| Crystal | System | Functional | Remark | Result |
|---|---|---|---|---|
| α-cristobalite SiO2(101) slab with 4.9 single Si–OH groups per square nanometer of surface | reaction O-H* + SiH3(NEt2) → O-SiH3* + HNEt2 (first ligand exchange), 1.63 nm² cell | r2SCAN+rVV10 | - | E_HOMO − E_vac of the slab after the reaction step with any gaseous product removed -7.97 eV; E_LUMO − E_vac of the slab after reaction, with any gaseous byproduct removed -1.45 eV; μ_after − μ_before for the surface in this step (per cell, outward component, without any gaseous product) 0.18 e Å |
| H-terminated Ge(110) (one H per surface Ge atom) | etch step (*Ge)(*GeH)2Ge(OH) + HF(g) → (*GeH)2GeF(OH) + *GeH (HF breaking the Ge-Ge back bond), 1.36 nm² cell | r2SCAN+rVV10 | its k-points omit Γ, so the gap may be too wide | highest occupied level of the slab relative to the vacuum level before reaction -5.12 eV; lowest unoccupied level of the slab relative to the vacuum level before reaction -3.00 eV |